Relaxed structures from a DFT study of B on Si's site at the perfect screw dislocation in SiC (F-43m)

They can include metastable forms and reference structures, such as a clean host or a free molecule. Learned potentials proposed many of the starting structures, and made any amorphous part.

The defect in the dipole's cell (BC288Si287, charge +1), relaxed in r2SCAN:
576
Lattice="16.3671 -15.1168 1.5399 15.8743 15.1168 -1.5401 0 0 12.3218" pbc="T T T"
Si 23.156 7.864 -0.756
C 10.638 7.194 -0.565
C 21.364 7.262 -0.599
Si 10.64 5.308 -0.516
Si 12.42 7.833 -0.461
Si 19.552 10.422 -0.464
C 14.234 4.71 -0.38
C 19.58 4.763 -0.445
Si 16.007 5.36 -0.378
C 15.999 7.246 -0.411
Si 17.777 7.893 -0.443
C 12.416 9.719 -0.432
C 17.769 9.78 -0.401
Si 14.191 10.367 -0.364
Si 14.261 2.824 -0.27
C 14.17 12.253 -0.252
Si 15.934 12.911 -0.223
Si 17.896 0.346 -0.032
Si 31.337 0.307 0.019
C 15.876 14.796 -0.028
C 10.927 -0.392 0.051
Si 4.422 0.367 0.068
C 19.812 -2.777 0.321
Si 10.88 -2.281 0.297
C 4.373 2.248 0.298
Si 27.685 2.785 0.314
Si 21.603 -2.12 0.384
C 25.893 2.127 0.401
C 9.13 -2.993 0.523
Si 6.147 2.868 0.505
Si 9.097 -4.821 0.598
C 6.142 4.755 0.585
C 23.397 -5.336 0.673
Si 24.065 5.325 0.674
C 24.065 7.214 0.727
C 7.287 -5.37 0.836
Si 7.936 5.34 0.818
C 7.941 7.232 0.775
Si 25.18 -4.732 0.908
Si 22.25 2.84 0.917
C 22.274 4.721 0.887
Si 9.734 7.832 0.929
C 25.153 -2.794 0.984
Si 20.464 7.9 0.976
C 20.462 9.79 1.028
Si 5.423 -2.139 1.142
C 8.273 -0.464 1.122
C 9.805 2.144 1.077
C 11.55 4.687 1.069
Si 13.328 5.329 1.135
Si 18.68 5.386 1.104
C 13.319 7.216 1.096
C 18.679 7.27 1.079
Si 15.098 7.863 1.13
Si 11.515 10.347 1.092
C 3.65 -2.802 1.198
Si 26.947 -2.242 1.215
C 20.485 2.259 1.206
Si 11.574 2.797 1.18
C 16.907 4.738 1.171
C 15.088 9.749 1.168
Si 16.864 10.398 1.167
C 15.165 2.196 1.308
Si 16.926 2.853 1.28
C 16.835 12.284 1.282
Si 20.559 0.398 1.44
C 26.827 -0.365 1.461
C 18.816 -0.283 1.542
Si 1.751 0.339 1.548
Si 9.949 0.266 1.464
Si 15.232 0.31 1.515
Si 28.647 0.284 1.545
C 5.318 -0.259 1.576
C 13.481 -0.349 1.56
C 15.407 -12.922 1.746
Si 17.175 -12.267 1.77
C 17.102 -2.826 1.774
Si 13.523 -2.236 1.75
Si 18.871 -2.169 1.791
C 28.595 2.164 1.803
Si 3.474 2.874 1.84
C 17.154 -10.379 1.877
Si 13.576 -9.793 1.911
Si 18.93 -9.733 1.941
Si 15.348 -7.255 1.919
C 15.342 -5.367 1.884
Si 17.119 -4.716 1.885
C 11.759 -2.89 1.853
C 11.79 -10.443 1.973
C 13.568 -7.905 1.952
C 18.927 -7.844 1.969
C 20.709 -5.312 2.023
Si 11.766 -4.775 1.956
Si 8.183 -2.252 2.009
Si 9.984 -7.293 2.114
Si 20.709 -7.207 2.068
C 9.987 -5.414 2.117
C 22.51 -2.784 2.074
Si 6.998 0.443 2.106
C 7.053 2.308 2.098
Si 25.004 2.785 2.062
C 24.977 4.674 2.148
Si 22.498 -4.698 2.156
Si 23.159 7.869 2.32
Si 6.379 -4.7 2.438
C 23.187 2.222 2.409
C 8.857 4.699 2.431
C 26.101 -5.4 2.467
C 6.387 -2.799 2.536
Si 8.859 2.805 2.496
Si 21.366 5.368 2.468
C 10.634 7.21 2.516
C 21.369 7.254 2.475
Si 24.297 -2.27 2.586
C 19.582 4.758 2.635
Si 10.643 5.318 2.564
Si 12.418 7.84 2.618
Si 17.775 7.89 2.637
C 12.408 9.728 2.648
Si 19.549 10.416 2.614
C 27.869 -2.882 2.738
Si 19.582 2.881 2.744
C 14.23 4.705 2.7
Si 16.004 5.357 2.703
C 15.997 7.243 2.669
C 17.768 9.776 2.679
Si 14.186 10.371 2.716
Si 2.728 -2.177 2.805
Si 29.637 -2.234 2.843
C 12.481 2.161 2.784
C 17.828 2.226 2.84
Si 14.253 2.817 2.811
C 14.16 12.259 2.829
Si 15.928 12.913 2.859
C 29.586 -0.348 3.033
Si 12.537 0.279 3.048
Si 17.889 0.342 3.042
Si 23.025 0.516 2.952
C 10.735 -0.377 3.136
C 2.629 -0.294 3.056
C 16.142 -0.319 3.079
C 21.417 -0.265 3.096
Si 26.082 0.275 3.137
Si 31.344 0.309 3.079
Si 4.365 0.358 3.141
C 15.863 14.798 3.056
C 18.074 -12.892 3.288
Si 14.501 -12.3 3.318
C 14.426 -2.864 3.305
Si 16.189 -2.206 3.276
C 14.475 -10.412 3.428
Si 16.254 -9.762 3.426
Si 14.442 -4.751 3.415
C 19.774 -2.8 3.405
Si 10.837 -2.253 3.377
C 4.371 2.249 3.379
Si 27.702 2.8 3.408
C 19.827 -10.358 3.489
C 16.245 -7.874 3.46
Si 12.671 -7.286 3.509
Si 18.025 -7.228 3.492
C 12.668 -5.402 3.482
C 18.017 -5.337 3.453
Si 19.796 -4.697 3.519
Si 21.544 -2.169 3.49
C 24.407 -0.47 3.508
C 25.923 2.144 3.505
Si 10.895 -9.812 3.56
Si 21.607 -9.728 3.63
C 10.888 -7.932 3.61
C 21.606 -7.845 3.641
C 9.048 -2.824 3.598
Si 6.136 2.922 3.596
Si 9.067 -4.748 3.674
C 6.137 4.783 3.672
Si 23.398 -7.25 3.801
C 23.404 -5.362 3.756
Si 24.069 5.333 3.756
C 24.064 7.218 3.804
C 7.282 -5.355 3.915
Si 7.94 5.345 3.901
C 7.942 7.233 3.859
Si 25.215 -4.823 3.992
C 22.272 4.736 3.976
Si 9.735 7.829 4.031
C 25.246 -2.989 4.072
Si 22.23 2.875 4.092
C 11.544 4.677 4.15
Si 20.46 7.896 4.053
C 20.456 9.782 4.107
Si 5.424 -2.161 4.22
C 9.786 2.117 4.18
Si 13.326 5.325 4.215
Si 18.679 5.385 4.184
C 13.318 7.214 4.175
C 18.677 7.267 4.158
Si 15.097 7.862 4.209
C 15.088 9.75 4.246
Si 11.515 10.34 4.188
Si 16.865 10.4 4.245
C 3.65 -2.813 4.277
Si 27 -2.281 4.299
C 20.475 2.244 4.294
Si 11.565 2.782 4.268
C 16.907 4.736 4.251
C 15.163 2.194 4.385
Si 16.924 2.851 4.36
C 16.838 12.287 4.36
C 13.477 -0.354 4.607
C 27.041 -0.39 4.55
C 5.26 -0.294 4.633
C 18.762 -0.292 4.63
Si 1.748 0.339 4.639
Si 15.226 0.307 4.575
Si 28.741 0.28 4.63
Si 6.98 0.416 4.623
Si 20.493 0.368 4.583
Si 9.904 0.241 4.722
C 15.407 -12.922 4.822
Si 17.176 -12.268 4.848
Si 13.517 -2.24 4.817
C 11.753 -2.896 4.909
C 17.086 -2.833 4.858
Si 18.847 -2.178 4.879
C 28.618 2.163 4.885
Si 3.473 2.874 4.924
C 17.153 -10.382 4.957
Si 13.579 -9.789 4.995
Si 18.929 -9.737 5.021
C 13.568 -7.903 5.035
C 18.923 -7.851 5.049
Si 15.347 -7.256 5.001
C 15.337 -5.369 4.967
Si 11.764 -4.779 5.025
Si 17.111 -4.721 4.968
C 11.798 -10.434 5.06
Si 20.705 -7.22 5.147
C 20.698 -5.331 5.101
C 22.485 -2.83 5.13
Si 9.985 -7.292 5.177
C 9.983 -5.413 5.166
Si 22.486 -4.723 5.23
C 24.391 -0.494 5.186
C 7.043 2.239 5.157
Si 24.97 2.802 5.164
C 24.971 4.689 5.233
Si 8.177 -2.303 5.265
Si 23.157 7.866 5.403
Si 6.369 -4.715 5.526
Si 24.295 -2.324 5.502
C 8.848 4.691 5.511
C 26.1 -5.405 5.585
C 6.369 -2.827 5.637
C 8.267 -0.473 5.607
C 23.162 2.219 5.56
Si 8.839 2.796 5.575
Si 10.64 5.307 5.646
Si 21.356 5.392 5.559
C 10.638 7.193 5.599
C 21.364 7.266 5.554
C 19.578 4.761 5.715
C 15.999 7.246 5.749
Si 12.42 7.832 5.701
Si 17.778 7.893 5.716
C 12.416 9.718 5.731
Si 19.552 10.422 5.694
C 27.868 -2.893 5.847
Si 19.577 2.882 5.832
C 14.234 4.709 5.781
Si 16.007 5.359 5.783
C 17.77 9.78 5.759
Si 14.19 10.367 5.798
Si 2.733 -2.171 5.884
Si 29.635 -2.238 5.938
C 12.5 2.165 5.866
C 17.82 2.225 5.923
Si 14.261 2.823 5.891
C 14.169 12.253 5.911
Si 15.933 12.911 5.94
Si 26.033 0.244 6.045
C 29.589 -0.352 6.15
C 2.658 -0.287 6.141
C 21.373 -0.294 6.141
Si 12.623 0.28 6.128
Si 17.856 0.34 6.129
C 15.874 14.796 6.136
C 10.928 -0.392 6.213
C 16.11 -0.321 6.164
Si 31.341 0.307 6.18
Si 4.422 0.367 6.229
Si 23.097 0.404 6.159
C 18.072 -12.891 6.37
Si 14.511 -12.294 6.4
C 14.411 -2.862 6.387
Si 16.174 -2.208 6.358
C 14.481 -10.41 6.509
Si 16.257 -9.761 6.506
C 16.246 -7.875 6.541
C 18.014 -5.342 6.533
Si 14.435 -4.749 6.496
C 19.767 -2.813 6.482
Si 10.881 -2.281 6.458
Si 21.537 -2.167 6.548
C 4.373 2.248 6.459
Si 27.691 2.784 6.479
C 19.827 -10.357 6.571
Si 10.891 -9.803 6.642
Si 12.667 -7.281 6.591
Si 18.024 -7.23 6.572
C 12.658 -5.395 6.563
Si 19.792 -4.703 6.598
C 25.904 2.116 6.564
Si 21.606 -9.721 6.721
C 10.881 -7.915 6.691
C 21.607 -7.838 6.726
C 9.131 -2.993 6.683
Si 6.147 2.868 6.666
C 6.142 4.755 6.746
C 23.399 -5.347 6.837
Si 9.098 -4.82 6.758
Si 24.066 5.347 6.843
Si 23.401 -7.242 6.885
C 7.941 7.23 6.938
C 24.067 7.23 6.89
C 7.287 -5.368 6.995
Si 7.936 5.339 6.98
Si 25.185 -4.748 7.081
Si 22.246 2.924 7.138
C 22.261 4.779 7.06
Si 9.734 7.831 7.096
Si 20.464 7.904 7.138
C 25.164 -2.822 7.161
C 9.805 2.144 7.239
C 11.551 4.686 7.231
C 18.679 7.272 7.239
C 20.463 9.793 7.188
Si 5.423 -2.139 7.302
C 8.274 -0.463 7.283
Si 11.575 2.796 7.342
C 16.908 4.739 7.333
Si 13.329 5.329 7.296
Si 18.681 5.389 7.267
C 13.32 7.216 7.258
Si 15.098 7.863 7.291
C 15.088 9.749 7.329
Si 11.515 10.345 7.258
Si 16.864 10.398 7.328
C 3.651 -2.803 7.358
Si 26.954 -2.253 7.381
C 20.486 2.252 7.368
Si 16.925 2.853 7.445
C 16.835 12.284 7.443
C 15.164 2.195 7.471
C 26.849 -0.377 7.627
Si 9.951 0.266 7.626
Si 20.478 0.363 7.628
C 13.48 -0.35 7.726
C 5.318 -0.259 7.737
C 18.751 -0.293 7.708
Si 1.75 0.338 7.711
Si 15.23 0.31 7.683
Si 28.655 0.281 7.71
C 15.409 -12.922 7.906
Si 17.177 -12.267 7.931
C 17.083 -2.834 7.934
Si 13.523 -2.236 7.914
C 17.154 -10.38 8.038
C 15.336 -5.37 8.045
Si 17.11 -4.722 8.046
C 11.759 -2.888 8.015
Si 18.845 -2.179 7.954
C 28.6 2.162 7.964
Si 3.474 2.875 8.002
C 11.793 -10.442 8.135
Si 13.577 -9.793 8.073
Si 18.93 -9.735 8.102
C 13.567 -7.906 8.113
C 18.925 -7.846 8.13
Si 15.346 -7.258 8.08
Si 11.767 -4.773 8.118
Si 20.708 -7.21 8.229
C 20.705 -5.317 8.182
C 22.502 -2.79 8.219
Si 8.184 -2.251 8.17
Si 24.984 2.808 8.241
Si 9.987 -7.286 8.277
C 9.988 -5.409 8.279
Si 22.495 -4.697 8.314
Si 6.999 0.443 8.267
C 7.053 2.308 8.259
C 24.982 4.695 8.309
Si 23.159 7.878 8.485
C 26.101 -5.401 8.639
Si 6.38 -4.698 8.599
Si 23.117 0.454 8.627
C 23.173 2.314 8.619
C 8.857 4.699 8.593
Si 21.362 5.394 8.648
C 21.366 7.273 8.643
C 6.388 -2.797 8.696
Si 24.294 -2.243 8.746
Si 8.859 2.805 8.658
Si 10.643 5.318 8.726
C 10.635 7.21 8.679
C 19.582 4.766 8.796
C 15.998 7.243 8.83
Si 12.418 7.839 8.781
Si 17.777 7.891 8.798
C 12.41 9.727 8.811
C 17.769 9.776 8.84
Si 19.55 10.417 8.776
C 27.868 -2.885 8.907
C 12.482 2.161 8.946
Si 19.588 2.887 8.905
C 14.231 4.705 8.862
Si 16.005 5.357 8.864
Si 14.187 10.371 8.878
Si 2.728 -2.177 8.966
Si 29.634 -2.235 9.008
C 17.832 2.23 9.005
Si 14.253 2.817 8.974
C 14.16 12.258 8.992
Si 15.928 12.912 9.021
C 2.629 -0.294 9.217
C 29.579 -0.349 9.204
C 21.446 -0.246 9.184
Si 12.539 0.28 9.213
Si 17.892 0.346 9.22
Si 31.339 0.308 9.245
C 15.862 14.798 9.219
C 10.736 -0.375 9.299
C 16.146 -0.318 9.257
Si 26.061 0.27 9.294
Si 4.365 0.358 9.302
Si 16.19 -2.205 9.443
C 18.074 -12.891 9.45
Si 14.503 -12.3 9.479
C 14.428 -2.863 9.47
Si 10.838 -2.252 9.539
C 4.371 2.249 9.54
C 14.477 -10.412 9.589
Si 16.255 -9.761 9.587
C 16.246 -7.873 9.621
C 12.67 -5.399 9.644
C 18.017 -5.336 9.613
Si 14.443 -4.749 9.578
C 19.771 -2.797 9.556
Si 21.538 -2.136 9.614
C 24.379 -0.437 9.617
Si 27.7 2.798 9.566
C 19.827 -10.357 9.65
Si 10.897 -9.805 9.721
Si 12.673 -7.283 9.671
Si 18.025 -7.226 9.653
Si 19.796 -4.692 9.676
C 25.928 2.144 9.66
Si 21.607 -9.726 9.791
C 10.892 -7.925 9.771
C 21.607 -7.843 9.802
Si 9.068 -4.744 9.837
C 9.049 -2.821 9.76
Si 6.136 2.923 9.757
C 6.138 4.785 9.834
C 23.403 -5.357 9.915
Si 24.062 5.339 9.92
Si 23.398 -7.245 9.962
C 7.942 7.237 10.02
C 24.066 7.225 9.967
C 7.282 -5.348 10.078
C 22.269 4.752 10.149
Si 7.94 5.347 10.062
Si 25.208 -4.803 10.157
C 25.234 -2.965 10.238
Si 22.265 2.876 10.206
Si 9.734 7.834 10.191
Si 20.461 7.901 10.222
C 9.786 2.118 10.341
C 11.545 4.677 10.311
Si 18.68 5.387 10.347
C 13.319 7.214 10.336
C 18.677 7.269 10.321
C 20.456 9.785 10.273
Si 11.514 10.344 10.349
C 3.651 -2.813 10.438
Si 5.425 -2.16 10.381
C 20.495 2.269 10.445
Si 11.565 2.782 10.429
C 16.907 4.739 10.413
Si 13.326 5.325 10.376
Si 15.098 7.862 10.371
C 15.089 9.749 10.407
Si 16.866 10.4 10.407
Si 26.987 -2.276 10.463
C 15.166 2.196 10.548
Si 16.927 2.854 10.522
C 16.839 12.287 10.52
C 27.009 -0.39 10.724
Si 15.231 0.31 10.745
Si 20.591 0.407 10.696
C 13.482 -0.352 10.774
C 5.26 -0.293 10.794
C 18.835 -0.278 10.805
Si 1.748 0.339 10.801
Si 28.718 0.278 10.799
Si 6.981 0.416 10.784
Si 9.903 0.241 10.884
C 15.407 -12.922 10.984
Si 17.176 -12.268 11.01
C 17.104 -2.822 11.021
Si 13.521 -2.238 10.982
Si 18.875 -2.166 11.041
C 28.613 2.163 11.046
C 17.154 -10.38 11.118
C 15.344 -5.364 11.128
Si 17.12 -4.713 11.129
C 11.756 -2.894 11.072
Si 3.473 2.875 11.085
C 11.799 -10.434 11.219
Si 13.58 -9.788 11.156
Si 18.93 -9.735 11.182
C 13.571 -7.901 11.196
C 18.925 -7.847 11.21
Si 15.35 -7.253 11.162
Si 11.766 -4.777 11.186
Si 9.985 -7.29 11.338
Si 20.706 -7.213 11.307
C 9.985 -5.411 11.328
C 20.702 -5.323 11.259
C 22.482 -2.816 11.269
C 24.256 -0.385 11.311
C 7.043 2.24 11.317
Si 24.949 2.766 11.298
Si 22.485 -4.705 11.383
Si 8.177 -2.302 11.427
C 24.96 4.668 11.388
Si 24.262 -2.248 11.636
C 26.099 -5.398 11.743
Si 6.369 -4.713 11.689
C 23.146 2.105 11.669
Si 8.838 2.797 11.736
C 8.848 4.692 11.671
Si 21.364 5.382 11.72
C 6.369 -2.825 11.8
C 8.266 -0.472 11.769
B 23.003 0.495 11.805
C 27.864 -2.889 12.007
Si 2.734 -2.171 12.045
C 12.499 2.165 12.027
Si 19.585 2.886 11.981
Si 29.631 -2.238 12.099
C 17.829 2.229 12.082
Si 25.969 0.264 12.198
C 29.581 -0.352 12.311
C 2.659 -0.287 12.301
C 16.136 -0.315 12.327
C 21.624 -0.198 12.337
Si 12.621 0.28 12.289
C 18.072 -12.891 12.532
C 14.42 -2.858 12.548
Si 16.188 -2.202 12.52
Si 14.508 -12.295 12.561
C 14.482 -10.409 12.67
C 19.827 -10.355 12.732
Si 16.258 -9.758 12.667
C 16.25 -7.869 12.702
Si 18.03 -7.221 12.733
C 12.661 -5.395 12.724
C 18.028 -5.328 12.694
Si 14.439 -4.747 12.657
Si 10.883 -9.813 12.8
Si 12.666 -7.283 12.751
Si 19.811 -4.682 12.757
Si 21.606 -9.719 12.881
C 10.879 -7.921 12.851
C 21.608 -7.834 12.886
Si 23.401 -7.235 13.044
